Computed values

Within Boltzmann equation in PET-MAD, on a structure that the potential relaxed and DFT didn't, KLaSe2 (space group P6_3/mmc, #194) (temperature: 300) is found to have a fractional contribution of the wave-like channel to κ_ph at T = 300 K from the BTE using a machine-learning potential (MLP) of 2 %, a 4-phonon scattering normalised by total scattering for heat-transporting modes at 300 K (phonon Boltzmann equation, MLFF) of 13 % and a phonon mean free path at 50% cumulative lattice thermal conductivity at 300 K (BTE, machine-learning potential) of 22.3 nm. CsZnSb2 (space group P2_1/c, #14) (temperature: 300) was studied in Boltzmann equation in PET-MAD, on a structure that the potential relaxed and DFT didn't, where its fractional contribution of the wave-like channel to κ_ph at T = 300 K from the BTE using a machine-learning potential (MLP) equals 20 %, its 4-phonon scattering normalised by total scattering for heat-transporting modes at 300 K (phonon Boltzmann equation, MLFF) equals 20 % and its phonon mean free path at 50% cumulative lattice thermal conductivity at 300 K (BTE, machine-learning potential) equals 12.7 nm.